Calculations on triclinic H8 Li2 Ti1 Zn1 (P-1) (uniaxially strained by +3% along [001], zero transverse strain) with PET-OMat-S (machine-learned potential) (remark: doubtful: it relaxed to a cell whose proportions differ from the given one's by over 8%) yield an energy relative to the unstrained structure of 0.317 meV atom⁻¹ and a uniaxial stress (tension positive) of 0.358 GPa. With MACE-MPA-0 (machine-learned potential), we obtain for high quartz (SiO2) (biaxially strained by +1.5% in the (10-10) plane) an energy relative to the unstrained structure of 4.211 meV atom⁻¹ and a mean in-plane normal stress in the tension-positive convention of 3.208 GPa. With optB88-vdW, we obtain for trigonal Al1 As1 Ga1 Sb1 (P3m1) (biaxially strained by -2% in the (0001) plane) an energy relative to the unstrained structure of 8.875 meV atom⁻¹ and a mean in-plane normal stress in the tension-positive convention of -2.765 GPa. Calculations on orthorhombic B2 Fe2 Mn1 Pd1 (Cmm2) (biaxially strained by +2% in the (100) plane) with PBEsol (remark: doubtful) yield an energy relative to the unstrained structure of 10.10 meV atom⁻¹. Calculations on trigonal Fe8 Mo3 Ti1 (P3m1) (-1% axial strain in the [0001] direction) with PET-OMat-S (machine-learned potential) yield an energy relative to the unstrained structure of 0.821 meV atom⁻¹ and a uniaxial stress (tension positive) of -2.187 GPa. Calculations on tetragonal Au2 Mn1 (I4/mmm) (ε_biax = +3% in the (001) plane, all other strains zero) with MACE-MPA-0 (machine-learned potential) yield an energy relative to the unstrained structure of 20.20 meV atom⁻¹ and a mean in-plane normal stress in the tension-positive convention of 5.882 GPa. Calculations on hexagonal Hf1 Mn6 Sn6 (P6/mmm) (biaxially strained by +1.5% in the (0001) plane) with PET-OMat-S (machine-learned potential) yield an energy relative to the unstrained structure of 5.406 meV atom⁻¹ and a mean in-plane normal stress in the tension-positive convention of 3.175 GPa. With PET-OMAD-S (machine-learned potential), we obtain for orthorhombic Hf1 Si2 Ti1 (Pmn21) (biaxially strained by -0.75% in the (001) plane) an energy relative to the unstrained structure of 1.705 meV atom⁻¹ and a mean in-plane normal stress in the tension-positive convention of -2.377 GPa.